DFT results

Crystal & Symmetry & Case & Functional & Remark & Result \\
\hline
Ag2Mg2CdTe4 & P-3m1 & (10-12) surface & r²SCAN+rVV10 & - & E$_{vac}$ − E$_{VBM}$ 5.24 eV \\
Cd2AuGaTe4 & I-42m & temperature: 300 & r²SCAN+rVV10 & - & phonon thermal conductivity along the c axis at room temperature from r2SCAN Boltzmann transport calculations 0.56 W m⁻¹ K⁻¹ \\
Mn$_4$ZnN$_5$ & I4/m & - & DFT (r2SCAN) & - & bulk elastic modulus 226 GPa \\
Be$_7$SiN$_6$ & C222 & - & DFT (r2SCAN) & - & bulk elastic modulus 232 GPa \\
CuGd$_2$O$_4$ & I4/mmm & - & r²SCAN+U & - & density 8.20 g/cm^3; decomposition energy (negative if stable) 8 meV/atom \\
GaAsHCl & P3m1 & - & an independent-particle absorption spectrum (r²SCAN, shifted to HSE06's gap) & - & calculated absorption onset relative to the band gap 0.00 eV; 589 nm birefringence 0.699; RI at 589 nm 2.57 \\
CeCmO$_4$ & P2$_1$/m & - & DFT (r2SCAN) & without scattering by electrons or spins & a-axis lattice thermal conductivity at room temperature (r2SCAN, phonon BTE) 2.74 W m⁻¹ K⁻¹; κ$_L$ along b at room temperature (r2SCAN, phonon BTE) 3.88 W m⁻¹ K⁻¹; phonon thermal conductivity along the c axis at room temperature from r2SCAN Boltzmann transport calculations 2.23 W m⁻¹ K⁻¹; average LTC at room temperature excluding isotope scattering, from r2SCAN Boltzmann transport calculations 2.95 W m⁻¹ K⁻¹; LTC in the direction of easiest heat flow at room temperature from the phonon Boltzmann equation at the r2SCAN level 3.88 W m⁻¹ K⁻¹ \\
Ti$_2$O$_2$N & C2/c & - & DFT (r2SCAN) & - & reflectance difference between polarizations at 555 nm 11 points \\
cubic MoPbO$_3$ & - & compare: mixture & RPBE & - & V$_0$ (RPBE) 13.39 Å³/atom; RPBE enthalpy of formation ΔH$_f$ at 0 K -1.352 eV/atom; highest RPBE on-site magnetic moment 0.68 μB \\
Bi$_4$Hf$_3$CsAs & P6/mmm & - & DFT (r2SCAN) & - & shear modulus 16 GPa; modulus of elasticity in tension 40 GPa \\
Ho$_2$CsTe$_3$ & P6$_3$/mmc & - & DFT (r2SCAN) & - & density 6.66 g/cm^3; DOS(E$_F$) 0.272 per eV per atom \\
Al$_2$GaSb$_3$ & Cc & - & r²SCAN with independent particles and HSE06's gap, where absorption reaches 1 per μm & - & threshold energy hν for an absorption coefficient of 1 per micron 1.87 eV \\
AlInHgSe$_4$ & I$\bar{4}$ & - & r²SCAN+rVV10 & - & LTC in the direction of easiest heat flow at room temperature from the phonon Boltzmann equation at the r2SCAN level 1.77 W m⁻¹ K⁻¹ \\
RuW (100) & P4/mmm & - & DFT (r2SCAN) & - & vacuum work function 4.22 eV \\
AgCuMgGeTe4 & I-4 & temperature: 900, bands: hse06, carriers: electrons, doping: 19 & r²SCAN's bands fitted to HSE06's (with spin-orbit coupling) & - & electronic band gap used (HSE06 hybrid functional, spin-orbit effects included) 0.88 eV \\
ZnSr$_2$SbO$_6$ & Fm$\bar{3}$m & - & DFT (r2SCAN) & - & current spin polarisation (positive for majority spin) -99 %; minimum plasma energy ħω_p over all directions 2.46 eV; maximum directional plasma frequency ω$_p$,max 2.46 eV; product of bulk resistivity and electron mean free path 21.6 10⁻¹⁶ Ω m²; product of bulk resistivity and mean free path along the most favourable axis 21.6 10⁻¹⁶ Ω m²; resistivity × electron MFP, worst axis 21.6 10⁻¹⁶ Ω m² \\
Mo$_2$Nb$_2$C$_3$ & C2/m & - & DFT-PBEsol & - & magnetization M 0.00 μB/atom \\
Al$_4$Ru$_4$Co$_4$MnSc$_3$ & P$\bar{4}$3m & - & DFT (r2SCAN) & - & bulk elastic modulus 148 GPa \\
NbTa$_3$Tl$_2$O$_{11}$ (31$\bar{3}$) & C2/c & - & DFT (r2SCAN) & - & surface energy γ 0.91 J m-2 \\
pyrochlore Ti$_2$Y$_2$O$_7$ & - & - & hybrid DFT (HSE06) & - & calculated min. direct gap 4.52 eV \\
TiHfPb$_2$O$_6$ & R3m & - & HSE06, of the electrons alone, at long wavelengths & - & refractive index anisotropy (Δn) 0.065; optical refractive index 2.370 \\
SnHgCs$_2$Te$_4$ & C2/c & - & r²SCAN+rVV10 & - & enthalpy of formation -0.71 eV/atom \\
Ta5SiSb2 & I4/mcm & (101) surface & r²SCAN+rVV10 & - & surface energy γ 1.76 J m-2 \\
Nd2BiO2 & P-3m1 & (10-10) surface & r²SCAN+rVV10 & - & vacuum work function 3.19 eV \\